Calculated properties

formula; method; remark; result
one Cl atom on free-standing graphene with a six-atom hole (one ring) whose 6 rim atoms are replaced by N; RPBE-D3(0) on r²SCAN+rVV10 geometries; barely checked against measurements; ΔE_trap at the deepest site (relative to a pristine-sheet adatom, negative if trapped) 0.43 eV
one Cs atom on free-standing monolayer 1T-PtS2 with one S vacancy in the upper face; HSE06+rVV10 on r²SCAN+rVV10 geometries; the same calculation in r2SCAN+rVV10 missed its lab check; "energy of the most strongly bound site measured from the adatom state on the pristine sheet -1.18 eV; energy change from an adatom on the pristine sheet to the transition state for crossing the sheet 5.51 eV"
one S atom on a free-standing graphene sheet with a double-vacancy defect; RPBE-D3(0) on r²SCAN+rVV10 geometries; barely checked against measurements; ΔE_trap at the deepest site (relative to a pristine-sheet adatom, negative if trapped) -4.45 eV
one Si atom on free-standing graphene with a divacancy; r²SCAN+rVV10; r2SCAN+rVV10 missed the one such barrier measured; energy at the highest point of the path through the sheet, relative to an adatom on the pristine sheet -2.02 eV